First-principles data

According to DFT (r2SCAN), Ra2SiO4 (space group Pnma) has a ΔE_rxn for release of solid SiO2 of 2.92 eV per formula unit of SiO₂.